DFT results

Compound & Symmetry & System & Theory & Remark & Result \\
\hline
dissociative electron capture by Sn(SH) in the gas phase to form Sn⁻ and SH & - & - & ωB97M-V//ωB97X-D3(BJ) & not checked against measurements & thermodynamic energy threshold E_thr at 0 K 1.86 eV \\
an O vacancy in amorphous In-Ga-Zn oxide (In:Ga:Zn = 1:4:1) & - & 174-atom sample no. 7, Fermi level at the conduction band minimum, against ½O2 & HSE06 (relaxed in HSE06) & a learned potential made the glass; not checked against measurements & formation plus migration energy for long-range diffusion, from the lowest-energy site, charge state +2 4.66 eV \\
In2O3 (amorphous) & - & In atom (bonded to 5 O at 2.03 to 2.45 Å), pristine, quenched model 2 & HSE06 on r2SCAN geometries & such values missed their lab check, which had only other elements; a learned potential made the glass & C_Q (e²qQ/h) of ¹¹⁵In -205 MHz \\
3C-SiC & F-43m & Zr on Si's site, neutral & r²SCAN & - & Zr off-site displacement Δr 0.01 Å \\
amorphous Al2O3 film surface with an areal OH density of 7.2/nm² & - & reaction O-H* + MoOCl4 → O-MoOCl3* + HCl at a full inhibitor layer of acetylacetone (enol) (bound by Hacac + OH* → C5H7O2* + H2O; 3.6 per nm²), 1.11 nm² surface unit cell, gas-phase pressure of 10 Pa & transition-state theory on rev-vdW-DF2//r2SCAN+rVV10 & not checked against measurements; from a constrained structure, not a true saddle; one patch of a glass that a learned potential made; the adsorbed precursor is ionized, so this holds only at about one per cell; the slab has a lower form; with estimated vibrations & Arrhenius activation energy at 400 °C, relative to the adsorbed state 2.01 eV; log10(k/s⁻¹) from the adsorbed state at 400 °C -2.8 \\
TiSi2 & Fddd & free-standing 1.7 nm thick (001) film, with a the shortest axis and c the longest, 8 atomic layers & PBEsol on rescaled r2SCAN geometries & - & density of states at the Fermi level 0.459 states/(eV atom) \\
elementary step cyclo[C(CHCH3)CHCHCHCH]* + O* -> cyclo[C(CHCH2)CHCHCHCH]* + OH* on the Mo(110) surface & - & - & rev-vdW-DF2 & not checked against measurements & energy of reaction with all species adsorbed separately 0.32 eV \\
amorphous SiO2 with 4.1 OH per nm² & - & etch step (*O)3Si(OH) + H2O(g) → (*O)2Si(OH)2 + *OH (H2O breaking the Si-O back bond), at a site where one Si atom starts bonded to O at 1.59, O at 1.61, O at 1.64, O at 1.65 Å, 1.45 nm² cell & transition-state theory on rev-vdW-DF2//r2SCAN+rVV10 & r2SCAN+rVV10 missed its lab check on barriers; a higher saddle may lie on the way; one patch of a glass that a learned potential made; one site of one small amorphous model; the surface is metastable, as it has a lower form & base-10 logarithm of the forward rate per unoccupied site in s⁻¹, from the gas at 1 Torr, 250 °C -6.9; base-10 logarithm of the forward rate per unoccupied site in s⁻¹, from the gas at 1 Torr, 600 °C -3.4; log10 of the kinetic constant in s⁻¹ for the adsorbed molecule passing over the barrier at 25 °C -13.4; log10 of the kinetic constant in s⁻¹ for the adsorbed molecule passing over the barrier at 250 °C -2.2; log10 of the kinetic constant in s⁻¹ for the adsorbed molecule passing over the barrier at 600 °C 3.6 \\
amorphous In-Zn oxide (In:Zn = 1:1) & - & O atom (bonded to 2 In and 2 Zn; 2.76 Å from the defect) at an O vacancy (charge +2; the missing O was bonded to 3 In and 1 Zn; nearest metals In at 2.1 Å, Zn at 2.5 Å, In at 2.6 Å, In at 2.6 Å and In at 3.5 Å) & r²SCAN & not checked against measurements; a learned potential made the glass; includes a lasting rearrangement of the glass; without the cell's charged background, about 0.2 eV higher per unit of positive charge; with the core hole its sign may differ & O 1s binding energy shift without final-state effects, relative to the O average in the defect-free film 0.30 eV; initial-state oxygen 1s core-electron binding energy minus that of the same atom without the defect 0.14 eV \\
electron-induced dipolar dissociation of gaseous LuOCl into O⁻ and LuCl⁺ & - & - & B2GP-PLYP-D3(BJ)//ωB97X-D3(BJ) & not checked against measurements & thermodynamic energy threshold E_thr at 0 K 11.15 eV \\
gas-phase reaction Ti(SiCl3)Cl3⁻ → Ti(SiCl3)Cl2⁻ + Cl & - & - & ωB97M-V//ωB97X-D3(BJ) & not checked against measurements & 0 K dissociation energy 4.51 eV \\
lone Zr adatom on a suspended 1H-MoS2 sheet, one layer thick, with a 21.8° tilt boundary of pentagons and heptagons with S-S bonds & - & - & HSE06+rVV10 on r2SCAN+rVV10 geometries & not checked against measurements; a trap on the path costs more to leave; leaving the opening costs more & permeation barrier across the sheet, referenced to the landing site 0.08 eV \\